Calculations on farringtonite Mg3P2O8 with diffusion Monte Carlo on cohesion (with LDA's fixed nodes, against r²SCAN) yield a correction by diffusion Monte Carlo to the cohesive energy of -0.03 eV per atom.

Calculations on SnMgAg2S4 (P-42m, #111) with r²SCAN yield a volume of 23.9 Å³/atom.